crystal  system  functional  remark  C_Q(¹⁷O) [MHz]  η_Q
reduced-density amorphous InGaZnO4 (ρ = 5.53 g cm⁻³)  O atom (bonded to 2 In and 1 Zn; to 3 In and 1 Zn without the defect; 3.00 Å from the defect) at an O vacancy (charge +2; the missing O was bonded to 2 In and 1 Zn; nearest metals Zn at 2.8 Å, In at 2.9 Å, Zn at 3.2 Å, In at 3.3 Å and Ga at 3.6 Å)  r²SCAN  such values missed their lab check; a learned potential made the glass  4.71  0.26